DFT results

Compound; Case; Method; Remark; ¹⁷O NMR quadrupolar coupling parameter C_Q [MHz]
amorphous InGaZnO4 (cooled at 270 K/ps); "O atom (bonded to 2 In and 1 Zn; 3.29 Å from the defect) at an O vacancy holding one H (charge +1; as H on metal; the missing O was bonded to 1 In, 1 Ga and 1 Zn; nearest metals Ga at 1.8 Å, Zn at 1.9 Å, In at 2.2 Å, Zn at 3.2 Å and Ga at 3.2 Å)"; LAK on r2SCAN geometries; "such values missed their lab check; a learned potential made the glass"; 2.91